1. bare cubic TaN(100), distorted, surface Ta atom (bonded to 5 N, and to Cl of the adsorbate; 0.6 Å below the adsorbate-free surface's top heavy atom; one of 3 alike) beside reacted SiHCl3 (split into Cl2HSi (on Ta) and Cl (on Ta)), coverage 0.65 per nm²: r2SCAN ΔSCF on r2SCAN+rVV10 geometries (remark: its lab check passed, but had no case like this; the thin slab distorts; the surface is metastable, as it has a lower form; the slab is probably too thin, so it may be 0.4 eV off; its calibration, in a metal, may not carry over; other products may be lower) BE(Ta 4f7/2) relative to the Fermi edge with single-line experimental calibration 24.03 eV
2. pristine Ta(110), surface Ta atom (bonded to 10 Ta, and to O of the adsorbate; level with the adsorbate-free surface's top heavy atom; one of 2 alike) beside reacted MeOH (split into CH3O (on Ta) and H (on Ta)), coverage 0.81 per nm²: RPBE ΔSCF on r2SCAN+rVV10 geometries (remark: other products may be lower) BE(Ta 4f7/2) relative to the Fermi edge with single-line experimental calibration 22.02 eV, Ta 4f7/2 CLS relative to the substrate component 0.45 eV
3. α-quartz SiO2(0001) with a geminal silanol density of 9.7 nm⁻², Ta atom (bonded to 5 Cl, and to O of the surface) of intact adsorbed TaCl5, coverage 0.70 per nm²: PBEsol ΔSCF on r2SCAN+rVV10 geometries (remark: its lab check passed, but had no case like this; its calibration, in a metal, may not carry over; less sure for a transition metal in a compound) Ta 4f7/2 XPS peak position on a binding-energy scale zeroed at the adsorbate-free surface's vacuum level and calibrated with one measured line 32.37 eV